Simulation summary

Fe4IrAl5 intermetallic (space group P4/mmm), +1.6% biaxial strain in the (001) plane, other dimensions held
functional: MGGAC
magnetic moment: 0.81 μB/atom

TiLiAu intermetallic (space group I4mm), on the lattice of TiPdAu
functional: r²SCAN
magnetic moment: 0.31 μB/atom

La2Ni2O5 (space group C2/c)
functional: r²SCAN
magnetic moment: 0.22 μB/atom

ThCr2Ge2 (space group I4/mmm)
functional: optB86b-vdW
magnetic moment: 0.00 μB/atom